Simulation summary

* EuNiSi2 [Cmcm, #63], Hf_Eu, 1 in 8: DFT (PBEsol) (remark: not the ground state) density of states within about 0.4 eV of the Fermi level 1.612 states/eV per atom, spin polarisation near the Fermi level 75.06 %, net spin moment of the cell 47.12 μB, largest spin moment on one atom 6.596 μB
* YRh2NiB [P2/m, #10], C_B, 1 in 6: DFT (PBEsol) density of states within about 0.4 eV of the Fermi level 0.295 states/eV per atom
* AuAg2In [P4/mmm, #123], Ne_i (q = 0), 32-atom cell: DFT (r2SCAN) density of states within about 0.4 eV of the Fermi level 0.289 states/eV per atom
* TiIrRhIn [I-4m2, #119], Nb_Ti, 1 in 8: DFT (PBEsol) density of states within about 0.4 eV of the Fermi level 0.389 states/eV per atom
* Mn5Ni [P-62m]: DFT (PBEsol) density of states within about 0.4 eV of the Fermi level 1.245 states/eV per atom
* Ru7IrSi8 [Fmmm, #69], V_Ru (q = 0) (site 3 of 3), 32-atom cell: r2SCAN+SOC (remark: doubtful) density of states within about 0.4 eV of the Fermi level 0.170 states/eV per atom
* HfNi4Au [F-43m, #216], Au_Ni (q = 0), 24-atom cell: HISS density of states within about 0.4 eV of the Fermi level 0.394 states/eV per atom
* HfTa2Nb2C5 [R-3m, #166], Zr_Ta, 1 in 8: DFT (r2SCAN) density of states within about 0.4 eV of the Fermi level 0.280 states/eV per atom
* HfRuNiZn [Pmmm, #47], Co_Ni, 1 in 8: DFT (r2SCAN) density of states within about 0.4 eV of the Fermi level 0.278 states/eV per atom
* HfTi3C2 [P63/mmc]: DFT (PBEsol) density of states within about 0.4 eV of the Fermi level 0.619 states/eV per atom
* LaNi3GaB [P-31m, #162]: BEEF-vdW density of states within about 0.4 eV of the Fermi level 0.652 states/eV per atom
* CoPtNi2Al2 [P4mm, #99], Cu_Co, 1 in 4: DFT (PBEsol) density of states within about 0.4 eV of the Fermi level 0.777 states/eV per atom, spin polarisation near the Fermi level -21.68 %, net spin moment of the cell 3.308 μB, largest spin moment on one atom 1.255 μB
* Ir6CoNi [C2/m], neutral Ir vacancy (next to 3 Co, 8 Ir and 1 Ni), 32-atom cell: DFT (PBEsol) density of states within about 0.4 eV of the Fermi level 1.208 states/eV per atom, spin polarisation near the Fermi level -1.38 %, net spin moment of the cell 4.021 μB, largest spin moment on one atom 0.917 μB
* ThIrAl [P31m, #157], Ru_Ir (next to 3 Al and 6 Th), 1 in 9: DFT-LDA density of states within about 0.4 eV of the Fermi level 0.647 states/eV per atom
* Ti5V3Al2N6 [P3m1, #156], Bi_Ti (site 2 of 5), 5% Bi: DFT (r2SCAN) density of states within about 0.4 eV of the Fermi level 0.513 states/eV per atom
* CuSbTe [P213, #198], P_Te, 1 in 8: hybrid DFT (HSE06) density of states within about 0.4 eV of the Fermi level 0.387 states/eV per atom
* rhombohedral MoB2: HISS density of states within about 0.4 eV of the Fermi level 0.227 states/eV per atom
* BaYPt2P2 [P-3m1, #164], V_Y (q = 0), 24-atom cell: DFT (r2SCAN) density of states within about 0.4 eV of the Fermi level 0.497 states/eV per atom
* Ta7In [Cmmm, #65]: r2SCAN+SOC density of states within about 0.4 eV of the Fermi level 0.831 states/eV per atom
* La2NiN2 [I4/mmm, #139]: SG4 density of states within about 0.4 eV of the Fermi level 0.424 states/eV per atom
* SrRhPF [P4/nmm, #129]: DFT (r2SCAN) density of states within about 0.4 eV of the Fermi level 0.423 states/eV per atom
* W5MoIr5Cu [Pm, #6]: r2SCAN+SOC density of states within about 0.4 eV of the Fermi level 0.571 states/eV per atom
* MgSc2Hf [R-3m, #166], V_Mg (q = 0), 36-atom cell: DFT (r2SCAN) density of states within about 0.4 eV of the Fermi level 1.206 states/eV per atom
* Hf4In2BN [P-3m1, #164], Al_B, 1 in 4: DFT (PBEsol) density of states within about 0.4 eV of the Fermi level 0.444 states/eV per atom